ordered InAs0.5Sb0.5(110) surface (I-42d, #122), thickness t = 6.7 Å
functional: DFT (PBEsol)
electron affinity χ: 4.5 eV

Ga2Zn2Pt2Mg (R-3m, #166), aluminum dopant on a platinum site (AlPt), on 1 of 8 sublattice sites
functional: v2-sregTM
electronic DOS in a window of about ±0.4 eV centered on the Fermi energy: 0.289 states/eV per atom